Simulation summary

Within PBE0-D3(BJ)//ωB97X-D3(BJ), the gas-phase dissociative ionization e⁻ + MgCl(OMe) → Mg(OMe) + Cl⁺ + 2 e⁻ (remark: not checked against measurements) is found to have a thermodynamic energy threshold E_thr at 0 K of 17.63 eV.

Within RPBE//r2SCAN+rVV10, the reaction AlHMe2 → AlMe2* + H* (dissociative adsorption) on pristine Rh(111) surface (surface cell area 0.99 nm²) (remark: r2SCAN+rVV10 missed its lab check on barriers; a higher saddle may lie on the way; its electronic state is in doubt; r2SCAN+rVV10's magnetism here may be an artefact; the saddle covers only a later part of the step) is found to have an activation barrier from the start of the path of 0.04 eV and an ETS − E(separated reactants) of -1.93 eV.

Within DD-r2SCAN, a Pd_Hf center in monoclinic hafnium dioxide (space group P2_1/c, monoclinic) (most stable geometry for each charge state) (remark: the supercell may bias an open shell's anisotropy; not checked against measurements) is found to have a dΔE_f/dε for (001) in-plane biaxial strain (positive in tension), q = -1, εF = 0 at the VBM of -42 meV/% and a rate of change of formation energy with axial tensile strain, stress applied along [100] only, charge -1, electron chemical potential at the valence band maximum of -77 meV/%.

A free-standing (110) slab, 1.24 nm thick, of cobalt monosilicide (space group P2_13, cubic) (T = 300 K, J ∥ [001], thickness 24 atomic layers, Si outermost on both faces, cuts 0.58 Å above the Co/Si layer beneath, resolved by atomic-sphere projection weights) was studied in DFT (r2SCAN) (remark: magnetic here, unlike the bulk, perhaps spuriously; functionals differ widely on its moments), where its relative contribution of atomic layer 1 from the top (silicon) to the ballistic conductance equals 1.1 %, its relative contribution of atomic layer 2 from the top (cobalt and silicon) to the ballistic conductance equals 8.3 %, its relative contribution of atomic layer 3 from the top (cobalt) to the ballistic conductance equals 5.1 %, its relative contribution of atomic layer 4 from the top (cobalt) to the ballistic conductance equals 4.4 %, its relative contribution of atomic layer 5 from the top (cobalt and silicon) to the ballistic conductance equals 5.2 % and its relative contribution of atomic layer 6 from the top (silicon) to the ballistic conductance equals 0.6 %.

Within DFT (r2SCAN), one H substituting for O in amorphous In-Ga-Zn oxide (In:Ga:Zn = 5:1:6) (-1 charge state, H coordinated by three In (1.81, 2.08, 2.21 Å) and 2.47 Å from the closest O) (remark: a learned potential made the glass; this method's wavenumbers just missed their lab check) is found to have a highest H vibrational frequency in the harmonic approximation of 1576 cm-1 and a QTAIM charge of H of -0.47 e.

Within optB86b-vdW on r2SCAN geometries, a Mn_Ti center in titanium mononitride (space group Fm-3m, cubic) (chemical potentials bounded by the elemental phases or spontaneous vacancy formation, competing compounds not considered) (remark: not checked against measurements) is found to have a solution energy of Mn under Ti-rich conditions, relative to bulk Mn of 2.53 eV and a solution energy of Mn under N-rich conditions, relative to bulk Mn of 0.02 eV.

the gas-phase dissociative electron attachment e⁻ + SnH3(OiPr) → SnH2(OiPr)⁻ + H was studied in B2GP-PLYP-D3(BJ)//ωB97X-D3(BJ) (remark: not checked against measurements), where its thermodynamic energy threshold E_thr at 0 K equals 0.87 eV.

Off-center substitutional O at the Si site in trinickel silicide (space group Pm-3m, cubic) was studied in RPBE + defect scattering theory (remark: not checked against measurements), where its residual resistivity per atomic percent in the dilute limit equals 38.2 μΩ cm per at.%.

Within r2SCAN+rVV10//rev-vdW-DF2, B2* → 2 B* on Al/Sc-terminated Al3Sc(111) (remark: the same calculation in rev-vdW-DF2 missed its lab check; the surface itself rearranges; an adsorbed atom has sunk below the surface; the saddle has no imaginary mode on a rigid slab) is found to have an activation energy (Ea) relative to the adsorbed reactant state of 2.92 eV.

the gas-phase dissociative ionization e⁻ + InH3(NCMe) → InH3 + MeCN⁺ + 2 e⁻ (NCMe: acetonitrile) was studied in CCSD(T)//ωB97X-D3(BJ) (remark: not checked against measurements), where its thermodynamic energy threshold E_thr at 0 K equals 12.68 eV.

Within ωB97X-D3(BJ), gaseous [LiCl]2 (name: lithium chloride dimer) is found to have a Li–Li distance of 2.549 Å and a d_min(Li–Cl) of 2.183 Å.

An H atom (neighbours Ga at 1.75 Å (which has 4 O); nearest O at 2.03 and 2.21 Å) at interstitial H (charge 0; as H on metal; nearest metals Ga at 1.8 Å, Ga at 2.2 Å, Ga at 2.6 Å, Ga at 2.8 Å and Ga at 3.4 Å) in amorphous Ga2O3 (a-Ga2O3) was studied in HSE06 on r2SCAN geometries (remark: a learned potential made the glass; this form is never the stable one in HSE06), where its spin-up minus spin-down s-electron count in the atomic PAW sphere equals 0.243 electrons.